* single Na adatom on H-terminated Si(111) (one H per surface Si atom): r2SCAN+rVV10 (remark: may depend on the cell and k-mesh) shortest adatom–H bond length at the global-minimum site 2.27 Å, elevation above the unadsorbed surface's outermost atom at the energetically lowest site 0.36 Å, adatom local spin magnetic moment, magnitude, by Hirshfeld analysis at the energetically most favourable site 0.00 Bohr magnetons
* single Mg adatom on 4H-SiC(0001) with one H bonded to each top Si atom: r2SCAN+rVV10 shortest adatom–H bond length at the saddle point of the hop with the lowest activation energy 3.18 Å, vertical distance above the clean surface's outermost atom at the saddle of the minimum-barrier hop 3.16 Å, QTAIM (Bader) charge at the saddle point of the lowest-barrier hop 0.04 e, absolute Hirshfeld spin moment of the adatom at the saddle point of the easiest hop 0.00 Bohr magnetons